Calculated properties

Q: What does HSE06 on r2SCAN geometries give for a Ga atom (bonded to 5 O; 3.43 Å from the defect) at interstitial H (charge -1; as H on metal; nearest metals In at 1.9 Å, In at 2.0 Å, Ga at 2.6 Å, In at 2.9 Å and Ga at 3.4 Å) in amorphous indium-gallium oxide (1:1 In:Ga) (remark: such values missed their lab check; a learned potential made the glass; usually not the lowest form at this charge; includes a lasting rearrangement of the glass)?
A: The ⁷¹Ga C_Q is -18.7 MHz.

Task: estimate the HSE06 on r2SCAN geometries result for a Ga atom (bonded to 6 O at 1.90 to 2.20 Å) in amorphous gallium-zinc oxide (2:1 Ga:Zn) (quenched, defect-free, sample ID 2) (remark: such values missed their lab check; a learned potential made the glass).
Answer: ⁷¹Ga C_Q -18.7 MHz

Task: estimate the r2SCAN result for a Ga atom (bonded to 4 O; 3.08 Å from the defect) at an O vacancy holding one H (charge -1; as H on metal; the missing O was bonded to 1 In and 2 Ga; nearest metals In at 1.6 Å, Ga at 1.7 Å, Ga at 2.0 Å, Zn at 3.4 Å and In at 3.8 Å) in amorphous phase of In-Ga-Zn-O with 1:2:1 cation stoichiometry (remark: such values missed their lab check; a learned potential made the glass; metals trap two of the electrons, and in HSE06 such forms are almost never as stable as charge +1).
Answer: ⁷¹Ga C_Q -18.6 MHz and electric field gradient asymmetry parameter 0.73

Q: What does LAK on r2SCAN geometries give for a Ga atom (bonded to 4 O; 3.45 Å from the defect) at an O vacancy holding two H (charge 0; as two H on metals; the missing O was bonded to 4 Zn; nearest metals Zn at 1.7 Å, Zn at 1.8 Å, Zn at 2.8 Å, Zn at 2.9 Å and Zn at 3.7 Å) in amorphous Ga-Zn oxide (Ga:Zn = 1:5) (remark: such values missed their lab check; a learned potential made the glass)?
A: The ⁷¹Ga C_Q is -22.0 MHz.